Calculated properties

PBEsol predicts that Ga7As6Sb in No. 119 (ε_biax = +1.6% in the (001) plane, all other strains zero) has a mean distance to the nearest neighbour of 2.498 Å, a shortest distance from Sb to its first shell of neighbours of 2.614 Å and a longest distance from Sb to its first shell of neighbours of 2.614 Å.
MACE-MPA-0 (machine-learned potential) gives TaZr3C4 in No. 187 (remark: without LO-TO splitting) a highest zone-center phonon of 541 cm⁻¹.
r²SCAN gives Y6InAlN8 in No. 12 (under uniaxial strain of +1.5% in the [100] direction) a calculated band gap of 1.14 eV.
PBE predicts that Ba2Fe4P3Br3 in No. 38 (under uniaxial strain of +3% in the [100] direction) has a magnetic moment of 0.90 μB per atom.
PBEsol gives MnCo2 in No. 164 (under uniaxial strain of -1% in the [1-100] direction) a volume of 10.0 Å³ per atom.
LAK gives NiAg7 in No. 65 a density of states within about 0.2 eV of the Fermi level of 0.343 states/eV per atom.
PBEsol gives Nb2CN in No. 164 ((0001)-plane biaxial strain: +1%) a volume of 10.8 Å³ per atom.
revPBE gives Pb2CGe in R3m (on the lattice of Sn2CGe) a density of states within about 0.2 eV of the Fermi level of 0.214 states/eV per atom and a mean Fermi velocity of 5.522 10⁵ m/s.
HSE06@PBE predicts that W2MoO9 in No. 65 ((001)-plane biaxial strain: -2.25%) has a calculated smallest direct gap of 2.736 eV.
PBEsol predicts that ScInN2 in No. 123 has a lattice constant a of 3.220 Å, a lattice constant c of 4.607 Å, a density of 6.529 g/cm³, a mean distance to the nearest neighbour of 2.277 Å, a shortest distance from N to its first shell of neighbours of 2.277 Å and a longest distance from N to its first shell of neighbours of 2.304 Å.
PBEsol gives YGaN2 in No. 156 (remark: doubtful) a hole mass (harmonic mean over directions) of 1.643 m_e.
PBE gives TiV2WN4 in Pmm2 (+0.8% biaxial strain in the (001) plane) a volume of 9.5 Å³ per atom.
PBE gives Si6GeSn5 in No. 156 ((0001)-plane biaxial strain: -2%) a strain normal to the (0001) plane of 0.707 %.
PBE gives BTO in No. 221 (at the lattice parameters of BaTaO3) a Poisson's ratio (Hill average) of 0.205, a longitudinal speed of sound in a polycrystal of 6.449 km/s, a transverse speed of sound in a polycrystal of 3.927 km/s and an elastic Debye temperature of 536.3 K. When unstrained BaTiO3 (P4mm) is measured, the Poisson's ratio is 0.325 (298 K), the longitudinal speed of sound is 5.5 km/s and the transverse speed of sound is 3.03 km/s (density 5.5 g/cm3).
PBEsol+D3 predicts that 2H-gallium antimonide (strained +3.38% in shear between [1-100] and [11-20]) has an energy relative to the unstrained cell of 3.243 meV/atom and a shear stress of 1.050 GPa.
LDA predicts that Ga2AlAs3 in No. 156 has a volume of 22.2 Å³ per atom.
PBE gives HfZrGe2O8 in No. 21 a volume of 12.7 Å³ per atom.
PBE gives Cr2PAs in No. 187 (pressure: 3 GPa) a density of states within about 0.2 eV of the Fermi level of 0.676 states/eV per atom, a spin polarisation near the Fermi level of 21.82 % and a largest spin moment on one atom of 2.129 μB.
r²SCAN gives W3Mo5N8 in No. 25 (ordered Pmm2 structure with 31% unlike-atom pairs) a density of 11.81 g/cm³, a mean distance to the nearest neighbour of 2.148 Å, a lattice constant a of 2.845 Å, a lattice constant b of 11.46 Å and a lattice constant c of 4.933 Å.
r²SCAN predicts that BaZnF4 in Cmc21 (-0.5% uniaxial strain along [100]) has an energy relative to the unstrained cell of 0.094 meV/atom and a uniaxial stress, positive in tension of -0.408 GPa.
rev-vdW-DF2 gives W2SnMoSe4Te4 in No. 8 a formation energy of -0.17 eV per atom.
LDA gives AlVO3 in No. 221 a volume of 9.0 Å³ per atom.
PET-OMAD-S (machine-learned potential) predicts that B3Nb3N8 in P-6 has a volume of 11.0 Å³ per atom.
MEAM (force field) gives hcp Mg in P63/mmc (+3% biaxial strain in the (10-10) plane) an energy relative to the unstrained cell of 8.384 meV/atom and a mean in-plane stress, positive in tension of 1.840 GPa.